Calculated properties

* La2NiPt3Si4 in P-4m2, v_Pt^0 (4-fold site), cell size N_atoms = 30: HSE mean density of states in a window of roughly ±0.4 eV centred on E_F 0.380 states/eV per atom